## bare ruthenium(0001), reaction [C5H7O2]* + Ru(chd)(CO)3 → [C5H7O2]Ru(chd)(CO)2* + CO (Ru(chd)(CO)3 = tricarbonyl(1,3-cyclohexadiene)ruthenium) at a full inhibitor layer of acetylacetone (enol) (bound by Hacac → C5H7O2* + ½ H2; 2.5 per nm²), simulation cell cross-section 1.57 nm²
optB88-vdW//r2SCAN+rVV10 results
remark: not checked against measurements
E(adsorbed products) − E(separated reactants): 0.40 eV
overall energy change of reaction from isolated reactants to isolated products: 0.66 eV